Simulation summary

- GaInZnTe4 in I-4, tetragonal: AMSET without the carriers' screening of phonons (r²SCAN's bands fitted to HSE06's, with spin-orbit coupling) relative contribution of polar optical phonons to hole scattering in the pure crystal at 600 K 91 %, AMSET p-type PF_best/PF_worst at 600 K and the optimal doping for the best axis 1.0, (S²σ)_max for hole doping along the highest-PF axis (AMSET, T = 600 K) 14.7 μW/(cm K²), AMSET-predicted p-type electrical conductivity at a carrier density of 10¹⁹ cm⁻³ and T = 600 K 47 S/cm, AMSET carrier mobility at a p-type doping level of 10¹⁹ cm⁻³ and T = 600 K 29 cm² V⁻¹ s⁻¹
- Sn3S4 in C2/m, monoclinic: AMSET without the carriers' screening of phonons (r²SCAN's bands fitted to HSE06's, with spin-orbit coupling) relative contribution of polar optical phonons to hole scattering in the pure crystal at 600 K 97 %, AMSET p-type PF_best/PF_worst at 600 K and the optimal doping for the best axis 9.0, (S²σ)_max for hole doping along the highest-PF axis (AMSET, T = 600 K) 18.1 μW/(cm K²), AMSET-predicted p-type electrical conductivity at a carrier density of 10¹⁹ cm⁻³ and T = 600 K 35 S/cm, AMSET carrier mobility at a p-type doping level of 10¹⁹ cm⁻³ and T = 600 K 22 cm² V⁻¹ s⁻¹
- ordered CuGa0.5Al0.5Se0.5S1.5 in P1, triclinic: AMSET without the carriers' screening of phonons (r²SCAN's bands fitted to HSE06's, with spin-orbit coupling) relative contribution of polar optical phonons to hole scattering in the pure crystal at 600 K 97 %, AMSET p-type PF_best/PF_worst at 600 K and the optimal doping for the best axis 1.1, (S²σ)_max for hole doping along the highest-PF axis (AMSET, T = 600 K) 18.2 μW/(cm K²), AMSET-predicted p-type electrical conductivity at a carrier density of 10¹⁹ cm⁻³ and T = 600 K 18 S/cm, AMSET carrier mobility at a p-type doping level of 10¹⁹ cm⁻³ and T = 600 K 11 cm² V⁻¹ s⁻¹
- MgCu2SiSe2S2 in C2, monoclinic: AMSET without the carriers' screening of phonons (r²SCAN's bands fitted to HSE06's, with spin-orbit coupling) relative contribution of polar optical phonons to hole scattering in the pure crystal at 600 K 96 %, AMSET p-type PF_best/PF_worst at 600 K and the optimal doping for the best axis 2.2, (S²σ)_max for hole doping along the highest-PF axis (AMSET, T = 600 K) 23.4 μW/(cm K²), AMSET-predicted p-type electrical conductivity at a carrier density of 10¹⁹ cm⁻³ and T = 600 K 11 S/cm, AMSET carrier mobility at a p-type doping level of 10¹⁹ cm⁻³ and T = 600 K 7 cm² V⁻¹ s⁻¹
- AuCdCuSiTe4 in I-4, tetragonal: AMSET without the carriers' screening of phonons (r²SCAN's bands fitted to HSE06's, with spin-orbit coupling) relative contribution of polar optical phonons to hole scattering in the pure crystal at 600 K 92 %, AMSET p-type PF_best/PF_worst at 600 K and the optimal doping for the best axis 1.0, (S²σ)_max for hole doping along the highest-PF axis (AMSET, T = 600 K) 22.1 μW/(cm K²), AMSET-predicted p-type electrical conductivity at a carrier density of 10¹⁹ cm⁻³ and T = 600 K 96 S/cm, AMSET carrier mobility at a p-type doping level of 10¹⁹ cm⁻³ and T = 600 K 60 cm² V⁻¹ s⁻¹
- Zn5Se4S in R3m: AMSET without the carriers' screening of phonons (r²SCAN's bands fitted to HSE06's, with spin-orbit coupling) relative contribution of polar optical phonons to hole scattering in the pure crystal at 600 K 95 %, AMSET p-type PF_best/PF_worst at 600 K and the optimal doping for the best axis 2.5, (S²σ)_max for hole doping along the highest-PF axis (AMSET, T = 600 K) 8.2 μW/(cm K²), AMSET-predicted p-type electrical conductivity at a carrier density of 10¹⁹ cm⁻³ and T = 600 K 17 S/cm, AMSET carrier mobility at a p-type doping level of 10¹⁹ cm⁻³ and T = 600 K 10 cm² V⁻¹ s⁻¹
- Pb2Te3 in C2/c, monoclinic, temperature: 600, carriers: holes, doping: 19: r2SCAN relative contribution of polar optical phonons to hole scattering in the pure crystal at 600 K 93 %, Fröhlich scattering rate for holes in the pristine material at 600 K 135.0 per ps, deformation potential E_def of the valence band 1.7 eV, high-frequency dielectric constant ε_∞ used in the AMSET calculation 19.5
- AlKH2 in Cmcm, orthorhombic: AMSET without the carriers' screening of phonons (r²SCAN's bands fitted to HSE06's, with spin-orbit coupling) relative contribution of polar optical phonons to hole scattering in the pure crystal at 600 K 78 %, AMSET p-type PF_best/PF_worst at 600 K and the optimal doping for the best axis 1000, (S²σ)_max for hole doping along the highest-PF axis (AMSET, T = 600 K) 43.2 μW/(cm K²), AMSET-predicted p-type electrical conductivity at a carrier density of 10¹⁹ cm⁻³ and T = 600 K 14 S/cm, AMSET carrier mobility at a p-type doping level of 10¹⁹ cm⁻³ and T = 600 K 9 cm² V⁻¹ s⁻¹
- AlCdSbTe in R3m, rhombohedral: AMSET without the carriers' screening of phonons (r²SCAN's bands fitted to HSE06's, with spin-orbit coupling) relative contribution of polar optical phonons to hole scattering in the pure crystal at 600 K 92 %, AMSET p-type PF_best/PF_worst at 600 K and the optimal doping for the best axis 1.3, (S²σ)_max for hole doping along the highest-PF axis (AMSET, T = 600 K) 17.4 μW/(cm K²), AMSET-predicted p-type electrical conductivity at a carrier density of 10¹⁹ cm⁻³ and T = 600 K 66 S/cm, AMSET carrier mobility at a p-type doping level of 10¹⁹ cm⁻³ and T = 600 K 41 cm² V⁻¹ s⁻¹
- Bi2Se2S in R-3m, rhombohedral: AMSET without the carriers' screening of phonons (r²SCAN's bands fitted to HSE06's, with spin-orbit coupling) relative contribution of polar optical phonons to hole scattering in the pure crystal at 600 K 96 %, AMSET p-type PF_best/PF_worst at 600 K and the optimal doping for the best axis 1.1, (S²σ)_max for hole doping along the highest-PF axis (AMSET, T = 600 K) 10.6 μW/(cm K²), AMSET-predicted p-type electrical conductivity at a carrier density of 10¹⁹ cm⁻³ and T = 600 K 44 S/cm, AMSET carrier mobility at a p-type doping level of 10¹⁹ cm⁻³ and T = 600 K 27 cm² V⁻¹ s⁻¹
- rock-salt scandium nitride in Fm-3m, cubic: AMSET without the carriers' screening of phonons (r²SCAN's bands fitted to HSE06's, with spin-orbit coupling) relative contribution of polar optical phonons to hole scattering in the pure crystal at 600 K 98 %, AMSET p-type PF_best/PF_worst at 600 K and the optimal doping for the best axis 1.0, (S²σ)_max for hole doping along the highest-PF axis (AMSET, T = 600 K) 15.6 μW/(cm K²), AMSET-predicted p-type electrical conductivity at a carrier density of 10¹⁹ cm⁻³ and T = 600 K 68 S/cm, AMSET carrier mobility at a p-type doping level of 10¹⁹ cm⁻³ and T = 600 K 43 cm² V⁻¹ s⁻¹
- In2Bi4Se9 in P-3c1, trigonal: AMSET without the carriers' screening of phonons (r²SCAN's bands fitted to HSE06's, with spin-orbit coupling) relative contribution of polar optical phonons to hole scattering in the pure crystal at 600 K 98 %, AMSET p-type PF_best/PF_worst at 600 K and the optimal doping for the best axis 1.2, (S²σ)_max for hole doping along the highest-PF axis (AMSET, T = 600 K) 3.9 μW/(cm K²), AMSET-predicted p-type electrical conductivity at a carrier density of 10¹⁹ cm⁻³ and T = 600 K 23 S/cm, AMSET carrier mobility at a p-type doping level of 10¹⁹ cm⁻³ and T = 600 K 14 cm² V⁻¹ s⁻¹